1. SrMnPtO6 [P312, No. 149]: r²SCAN electron density of states mass 5.1 m_e, effective density of conduction states at 300 K 2.9e+20 per cm³, distance to the next conduction band of its spin 0.00 eV, hole mass 11 m_e, hole density of states mass 12 m_e, effective density of valence states at 300 K 1e+21 per cm³
2. Sr2NiIrO6 [P1, No. 1]: r2SCAN+U electron density of states mass 6.2 m_e, effective density of conduction states at 300 K 3.9e+20 per cm³, distance to the next conduction band of its spin 0.21 eV, hole mass 3.9 m_e, hole density of states mass 9.0 m_e, effective density of valence states at 300 K 6.8e+20 per cm³
3. Rb5PSe4Cl2 [Amm2, No. 38]: r2SCAN+rVV10 electron density of states mass 1.7 m_e, effective density of conduction states at 300 K 5.6e+19 per cm³, distance to the next conduction band 1.22 eV, hole mass 2.4 m_e, hole density of states mass 3.5 m_e, effective density of valence states at 300 K 1.7e+20 per cm³
4. BiPO4 [I4_1/amd, No. 141]: r²SCAN electron density of states mass 4.5 m_e, effective density of conduction states at 300 K 2.4e+20 per cm³, distance to the next conduction band 0.29 eV, hole mass 1.6 m_e, hole density of states mass 4.8 m_e, effective density of valence states at 300 K 2.7e+20 per cm³
5. NaNp5S8 [I-4, No. 82]: r²SCAN electron density of states mass 3.9 m_e, effective density of conduction states at 300 K 2e+20 per cm³, distance to the next conduction band of its spin 0.00 eV, hole mass 13 m_e, hole density of states mass 8.4 m_e, effective density of valence states at 300 K 6.1e+20 per cm³
6. CaCuScSeS2 [Cmcm]: r²SCAN electron density of states mass 1.2 m_e, effective density of conduction states at 300 K 3.5e+19 per cm³, distance to the next conduction band 0.12 eV, hole mass 0.84 m_e, hole density of states mass 1.5 m_e, effective density of valence states at 300 K 4.7e+19 per cm³
7. chalcopyrite MgGeP2: r²SCAN electron density of states mass 0.77 m_e, effective density of conduction states at 300 K 1.7e+19 per cm³, distance to the next conduction band 0.00 eV, hole mass 0.49 m_e, hole density of states mass 0.48 m_e, effective density of valence states at 300 K 8.2e+18 per cm³
8. NaSrP3O9 [P-1, No. 2]: r²SCAN electron density of states mass 0.52 m_e, effective density of conduction states at 300 K 9.3e+18 per cm³, distance to the next conduction band 1.87 eV, hole mass 7.6 m_e, hole density of states mass 8.5 m_e, effective density of valence states at 300 K 6.2e+20 per cm³
9. Cu2CdCl4 [P-42m, No. 111]: r²SCAN electron density of states mass 0.36 m_e, effective density of conduction states at 300 K 5.5e+18 per cm³, distance to the next conduction band 2.81 eV, hole mass 3.8 m_e, hole density of states mass 6.4 m_e, effective density of valence states at 300 K 4.1e+20 per cm³
10. AgBi5Se8 [F-43m, No. 216]: r2SCAN+rVV10 electron density of states mass 0.98 m_e, effective density of conduction states at 300 K 2.4e+19 per cm³, distance to the next conduction band 0.39 eV, hole mass 2.1 m_e, hole density of states mass 7.9 m_e, effective density of valence states at 300 K 5.6e+20 per cm³
11. KCrAs2O7 [P-1, No. 2]: r2SCAN+U electron density of states mass 3.6 m_e, effective density of conduction states at 300 K 1.7e+20 per cm³, distance to the next conduction band of its spin 0.08 eV, hole mass 23 m_e, hole density of states mass 15 m_e, effective density of valence states at 300 K 1.4e+21 per cm³
12. K2InSi4O10(OH) [P2_1/m, No. 11]: r²SCAN electron density of states mass 0.50 m_e, effective density of conduction states at 300 K 8.9e+18 per cm³, distance to the next conduction band 0.96 eV, hole mass 8.2 m_e, hole density of states mass 6.0 m_e, effective density of valence states at 300 K 3.6e+20 per cm³
13. Ru(CO)6(BF4)2 [I4/m, No. 87]: r2SCAN+rVV10 electron density of states mass 13 m_e, effective density of conduction states at 300 K 1.2e+21 per cm³, distance to the next conduction band 0.00 eV, hole mass 13 m_e, hole density of states mass 16 m_e, effective density of valence states at 300 K 1.6e+21 per cm³
14. RbCaBrCl2 [P4mm, No. 99]: r2SCAN+rVV10 electron density of states mass 0.41 m_e, effective density of conduction states at 300 K 6.7e+18 per cm³, distance to the next conduction band 0.47 eV, hole mass 2.1 m_e, hole density of states mass 6.2 m_e, effective density of valence states at 300 K 3.9e+20 per cm³
15. Ba3AgSi2O8 [C2/m, No. 12]: r²SCAN electron density of states mass 4.2 m_e, effective density of conduction states at 300 K 2.2e+20 per cm³, distance to the next conduction band of its spin 4.37 eV, hole mass 3.6 m_e, hole density of states mass 3.7 m_e, effective density of valence states at 300 K 1.8e+20 per cm³
16. BaGa4O7 [P6_3/m, No. 176]: r²SCAN electron density of states mass 0.32 m_e, effective density of conduction states at 300 K 4.5e+18 per cm³, distance to the next conduction band 0.97 eV, hole mass 2.6 m_e, hole density of states mass 9.7 m_e, effective density of valence states at 300 K 7.6e+20 per cm³
17. Mn3W(PO4)6 [R3, No. 146]: r2SCAN+U electron density of states mass 5.0 m_e, effective density of conduction states at 300 K 2.8e+20 per cm³, distance to the next conduction band of its spin 0.00 eV, distance to the conduction bottom of the other spin 0.17 eV, hole mass 16 m_e, hole density of states mass 17 m_e
18. Mg2NbVO6 [R3, No. 146]: r2SCAN+U electron density of states mass 12 m_e, effective density of conduction states at 300 K 1.1e+21 per cm³, distance to the next conduction band of its spin 0.40 eV, hole mass 5.7 m_e, hole density of states mass 8.6 m_e, effective density of valence states at 300 K 6.3e+20 per cm³
19. C16H16N2O2Pd [P2_1/c, No. 14]: r2SCAN+rVV10 electron density of states mass 5.3 m_e, effective density of conduction states at 300 K 3.1e+20 per cm³, distance to the next conduction band 0.00 eV, hole mass 4.0 m_e, hole density of states mass 9.0 m_e, effective density of valence states at 300 K 6.8e+20 per cm³
20. BeSb2O6 [P4_2/mnm, No. 136]: r²SCAN electron density of states mass 0.32 m_e, effective density of conduction states at 300 K 4.5e+18 per cm³, distance to the next conduction band 2.11 eV, hole mass 1.4 m_e, hole density of states mass 1.4 m_e, effective density of valence states at 300 K 4e+19 per cm³
21. Sr2(BO3)Br [P-3m1, No. 164]: r²SCAN electron density of states mass 0.50 m_e, effective density of conduction states at 300 K 8.8e+18 per cm³, distance to the next conduction band 1.52 eV, hole mass 1.6 m_e, hole density of states mass 2.6 m_e, effective density of valence states at 300 K 1.1e+20 per cm³
22. RbPdAlF6 [Pnma, No. 62]: r²SCAN electron density of states mass 28 m_e, effective density of conduction states at 300 K 3.8e+21 per cm³, distance to the next conduction band of its spin 0.00 eV, hole mass 6.5 m_e, hole density of states mass 16 m_e, effective density of valence states at 300 K 1.6e+21 per cm³
23. Cs2BaBe2F8 [R-3m, No. 166]: r²SCAN electron density of states mass 0.51 m_e, effective density of conduction states at 300 K 9.2e+18 per cm³, distance to the next conduction band 1.11 eV, hole density of states mass 42 m_e, effective density of valence states at 300 K 6.8e+21 per cm³, distance to the next valence band 0.00 eV
24. K3Na2RhF9 [C2/m, No. 12]: r²SCAN electron density of states mass 25 m_e, effective density of conduction states at 300 K 3.2e+21 per cm³, distance to the next conduction band of its spin 2.28 eV, hole mass 5.8 m_e, hole density of states mass 14 m_e, effective density of valence states at 300 K 1.3e+21 per cm³
25. BiFe2ScO6 [R3, No. 146]: r2SCAN+U electron density of states mass 29 m_e, effective density of conduction states at 300 K 3.9e+21 per cm³, distance to the next conduction band of its spin 0.04 eV, distance to the conduction bottom of the other spin 0.09 eV, hole mass 2.5 m_e, hole density of states mass 2.3 m_e
26. V4OF11 [P1]: r2SCAN+U electron density of states mass 9.8 m_e, effective density of conduction states at 300 K 7.7e+20 per cm³, distance to the next conduction band of its spin 0.04 eV, distance to the conduction bottom of the other spin 1.14 eV, hole mass 9.0 m_e, hole density of states mass 4.6 m_e
27. pyrochlore Nd2Pt2O7: r²SCAN electron density of states mass 1.7 m_e, effective density of conduction states at 300 K 5.4e+19 per cm³, distance to the next conduction band 0.00 eV, hole mass 1.8 m_e, hole density of states mass 5.9 m_e, effective density of valence states at 300 K 3.6e+20 per cm³
28. SrAlAmO4 [I4mm, No. 107]: r²SCAN electron density of states mass 15 m_e, effective density of conduction states at 300 K 1.5e+21 per cm³, distance to the next conduction band of its spin 2.45 eV, hole mass 4.6 m_e, hole density of states mass 5.0 m_e, effective density of valence states at 300 K 2.8e+20 per cm³
29. (H5O2)2(SO4) [P-421c]: r2SCAN+rVV10 electron density of states mass 0.54 m_e, effective density of conduction states at 300 K 9.8e+18 per cm³, distance to the next conduction band 2.47 eV, hole mass 35 m_e, hole density of states mass 38 m_e, effective density of valence states at 300 K 5.8e+21 per cm³
30. ZnMnTe2 [P-4m2, No. 115]: r2SCAN+rVV10 electron density of states mass 0.67 m_e, effective density of conduction states at 300 K 1.4e+19 per cm³, distance to the next conduction band of its spin 0.39 eV, hole mass 1.2 m_e, hole density of states mass 2.7 m_e, effective density of valence states at 300 K 1.1e+20 per cm³
31. C16H13FN2O2 [P-1, No. 2]: r2SCAN+rVV10 electron density of states mass 8.2 m_e, effective density of conduction states at 300 K 5.9e+20 per cm³, distance to the next conduction band 0.01 eV, hole mass 6.3 m_e, hole density of states mass 6.6 m_e, effective density of valence states at 300 K 4.3e+20 per cm³
32. LaBi3V4O16 [C222, No. 21]: r²SCAN electron density of states mass 7.3 m_e, effective density of conduction states at 300 K 5e+20 per cm³, distance to the next conduction band 0.07 eV, hole mass 1.9 m_e, hole density of states mass 4.9 m_e, effective density of valence states at 300 K 2.7e+20 per cm³